Simulation summary

W (Im3̄m), randomly distributed Ru_W substitutional defects, 12.0 per 100 lattice sites by PBEsol → typical nearest-neighbour Ru–Ru separation 2.87 Å, typical nearest-neighbor distance from Ru to W 2.65 Å, typical nearest-neighbour W–W separation 2.68 Å
Cu (Fm3̄m), randomly distributed Ru_Cu substitutional defects, 12.0 per 100 lattice sites by PBEsol → typical nearest-neighbour Ru–Ru separation 2.47 Å, typical nearest-neighbor distance from Ru to Cu 2.54 Å, typical nearest-neighbour Cu–Cu separation 2.50 Å